Calculated properties

- orthorhombic La4Pt4Bi3Sb (Imm2, No. 44): MACE-MPA-0 (machine-learned potential) (remark: without LO-TO splitting) ω_max(Γ) 178 cm-1
- cubic Rb2SCl6 (Fm-3m, No. 225): r²SCAN (remark: without LO-TO splitting) ω_max(Γ) 342 cm-1
- tetragonal LuLi5F8 (I-4m2, No. 119): HSE06 (remark: without LO-TO splitting) ω_max(Γ) 557 cm-1
- tetragonal Pt2PdCu3 (P4/mmm, No. 123): MACE-MPA-0 (machine-learned potential) (remark: without LO-TO splitting) ω_max(Γ) 207 cm-1
- BaCa (Cmmm): r²SCAN (remark: without LO-TO splitting) ω_max(Γ) 117 cm-1
- rutile ruthenia, -0.75% (001) biaxial strain: r²SCAN (remark: without LO-TO splitting) ω_max(Γ) 730 cm-1; vs measured: unstrained RuO2 (rutile, P42/mnm): highest zone-centre phonon 716 cm⁻¹ (single crystal, B2g, highest of Raman-active modes only, Raman scattering)
- hexagonal CaZnPb (P6_3mc, No. 186), at 0.5 GPa: PBEsol (remark: without LO-TO splitting) ω_max(Γ) 210 cm-1
- monoclinic In4SnO8 (C2/m, No. 12): r²SCAN (remark: without LO-TO splitting) ω_max(Γ) 715 cm-1
- orthorhombic chromium monoboride (Cmcm, No. 63): r²SCAN (remark: without LO-TO splitting) ω_max(Γ) 835 cm-1
- SrAgZn (P4/nmm): PBEsol (remark: without LO-TO splitting) ω_max(Γ) 151 cm-1
- orthorhombic BaSnZnSb2 (Cmc2_1, No. 36), at 3 GPa: PET-OMAD-S (machine-learned potential) (remark: without LO-TO splitting) ω_max(Γ) 162 cm-1
- rhombohedral Cd2Zn5Se7 (R3m, No. 160): Stillinger-Weber (force field) (remark: without LO-TO splitting) ω_max(Γ) 329 cm-1